r²SCAN predicts that the (100) facet of La$_2$TaN$_3$O in Immm (t$_{film}$ = 5.9 Å) has a calculated minimum direct band gap of 0.993 eV.
BEEF-vdW gives the (100) facet of CeS$_2$ in P4/nmm (t$_{film}$ = 8.0 Å) an EA of 6.41 eV.